DFT results

When Cd8Te3SSe4 (R3m) is calculated with DFT (PBEsol) (remark: doubtful: the gap is so narrow that the bands may be inverted), the reciprocal of the direction-averaged inverse hole effective mass is 0.110 m_0.
When an atomically thin sheet of ordered GaSe0.5S0.5 (P-3m1, #164) (number of layers: 1) is calculated with PBE+D3 (remark: doubtful), the electron affinity (EA) is 4.09 eV.
When CoCuAl2 (P4/mmm) is calculated with SevenNet-0 (machine-learned potential), the heat of formation is -0.44 eV atom⁻¹.
We ran MACE-MPA-0 (machine-learned potential) on 1T-VTe2 (P-3m1) (remark: doubtful: it includes the strain energy of another functional's geometry) and found that its heat of formation is -0.29 eV atom⁻¹.
When a neutral B interstitial in ZrN (P63/mmc) (36-atom cell, Zr-rich) is calculated with PET-OMAD-S (machine-learned potential), the defect formation enthalpy ΔHf is 4.44 eV.
We ran HSE06@PBE on a (100)-oriented thallium gallium telluride surface (I4/mcm, #140) (t_film = 4.2 Å) and found that its computed electronic band gap is 1.29 eV. Experiment gives bulk TlGaTe2 (I4/mcm) a band gap of 1.2 eV (indirect).
We ran MACE-MPA-0 (machine-learned potential) on a neutral S vacancy (site 3 of 4) in Cd3HgS4 (P3m1) (32-atom cell, from the pure elements) and found that its defect formation enthalpy ΔHf is 2.89 eV.
We ran MACE-MPA-0+D3(BJ) (machine-learned potential) on In8Te2Se5S (Pm) and found that its bulk modulus K is 25 GPa.
We ran DFT (PBE) on ZrHf2N2 (R-3m, #166) and found that its density of states within about 0.4 eV of the Fermi energy is 0.422 states/eV per atom.
When the (11-20) surface of BaNa2S2 (P-3m1) (6.8 Å film) is calculated with DFT (PBEsol), the surface formation energy is 0.57 J/m².
When a sheet of BAs (P3m1) (4 layers) is calculated with PW91, the computed electronic band gap is 0.54 eV. When bulk BAs (zincblende, F-43m) is measured, the band gap is 1.82 eV.
We ran optB86b-vdW on a (100)-oriented SnPb2Se3 surface (I4/mmm, #139) (t_film = 8.6 Å) (remark: doubtful: it includes the strain energy of another functional's geometry) and found that its surface formation energy is 0.42 J/m².
We ran WC on Va_Al^× in Al3Ga2InP6 (P31m, #157) (supercell size: 36 atoms, reference: pure elements) (remark: doubtful: it includes the strain energy of another functional's geometry) and found that its defect formation enthalpy ΔHf is 5.06 eV.
We ran DFT-LDA on δ′-dititanium nitride and found that its density of states within about 0.4 eV of the Fermi energy is 0.454 states/eV per atom.
We ran EAM (force field) on a (111)-oriented fcc palladium surface (t_film = 4.5 Å) and found that its surface formation energy is 1.52 J/m². Measurements on Pd (fcc, Fm-3m) find a mean surface energy of 2.1 J/m².
When a (100)-oriented ordered Hf0.5Zr0.5O2 surface (Pmmn, #59) (t_film = 7.1 Å) is calculated with HSE06@PBE, the VBM depth below vacuum is 7.02 eV.
When sinoite (disilicon dinitride oxide) is calculated with PW91, the computed widest band gap in the vicinity of the Fermi level is 5.322 eV and the computed HOMO-LUMO gap is 5.322 eV.
When Ag_Ge in ordered Si0.5Ge0.5O2 (Cmmm, #65) (-2.25% biaxial strain in the (001) plane ({001} in the parent tetragonal cell), 1/4 doping) is calculated with DFT (PBEsol), the lattice parameter a is 5.926 angstrom, the lattice parameter b is 5.991 angstrom, the unit cell dimension c is 2.880 angstrom, the doped-site bond distance d_avg, averaged over the 6 nearest neighbours is 1.979 angstrom and the relative change in volume per atom is 1.971 %.
We ran r2SCAN meta-GGA on MgGeBr6 (R3) and found that its CBM effective mass is 0.72 m_0.
When a film with its surfaces parallel to the (100) planes of SnGeSiN4 (≈14-Å-thick layer with the outermost Sn substituted by Pb, indices in the ordered crystal's lattice basis) is calculated with DFT (PBEsol), the electron work function is 5.31 eV.
When Al2PO5 (P-1, #2) is calculated with r2SCAN+rVV10 (remark: doubtful: it includes the strain energy of another functional's geometry), the heat of formation is -2.82 eV atom⁻¹.
When Zn2Ag4Si2S5O3 (P1, #1) is calculated with MACE-MPA-0+D3(BJ) (machine-learned potential), the bulk modulus K is 56 GPa.
When a (11-20)-oriented ordered In0.6Al0.4As0.2Sb0.8 surface (R3m, #160) (t_film = 8.9 Å) is calculated with r2SCAN meta-GGA (remark: doubtful: it includes the strain energy of another functional's geometry), the surface formation energy is 0.44 J/m².
We ran DFT (PBEsol) on P_Si in zincblende silicon carbide (substitution level 1/16) and found that its substitution energy E_sub is 1.25 eV.
When Te_Ge^× in rhombohedral germanium telluride (supercell of 32 atoms) is calculated with r2SCAN meta-GGA (remark: doubtful), the net spin magnetization integrated over the cell is 0.248 Bohr magnetons and the maximum site-projected spin moment is 0.062 Bohr magnetons.
When Va_Mo^× in 2H-molybdenum disulfide (24-atom supercell at +1% (0001) epitaxial strain) is calculated with PBE+D3(BJ) (remark: doubtful: the moment doesn't fit the electron count, so bands are partly filled on this k-mesh), the net spin magnetization integrated over the cell is 1.81 Bohr magnetons and the maximum site-projected spin moment is 0.251 Bohr magnetons.
When a (001)-oriented magnesium metagermanate surface (C2/m, #12) (t_film = 17.2 Å) is calculated with r2SCAN meta-GGA, the VBM depth below vacuum is 6.59 eV.
When Va_Te^× in ordered InTe0.5Se0.5 (P4/mmm, #123) (supercell size: 32 atoms, reference: pure elements) is calculated with r2SCAN meta-GGA (remark: doubtful: it includes the strain energy of another functional's geometry), the defect formation enthalpy ΔHf is 1.16 eV.
When an atomically thin sheet of monoclinic indium monoselenide (layer count 4) is calculated with HSE06@PBE, the VBM depth below vacuum is 5.79 eV.
We ran DFT (PBE) on ordered Li0.5Na0.5AgO (C2/c, #15) and found that its lattice parameter a is 11.24 angstrom, its lattice parameter b is 6.014 angstrom and its unit cell dimension c is 5.833 angstrom.
We ran MACE-MPA-0 (machine-learned potential) on TaSiC2 (P6_3mc, #186) and found that its atomic volume is 12.5 A^3/atom.
When Ti2Hf (P-6m2, #187) is calculated with PW91 (remark: doubtful), the average vF is 2.427 10⁵ m/s.